First-principles data

an O vacancy near the interface of amorphous La2O3 on amorphous SiO2, 1.2 Å into the amorphous SiO2 from interface 1, total charge 0, reaction: Si-Si + H2O → Si-OH + H-Si by r²SCAN (remark: one path at one site in one model; the reactants have a lower arrangement; not checked against measurements) => reaction energy (final less initial state) -1.49 eV